| Formula | Symmetry | Case | Functional | Remark | Energy relative to the unstrained cell [meV/atom] | Mean in-plane stress, positive in tension [GPa] |
|---|---|---|---|---|---|---|
| BaIrGeO₆ | P312 | +2% biaxial strain in the (0001) plane, other dimensions held | DFT (PBEsol) | doubtful | 10.10 | 5.808 |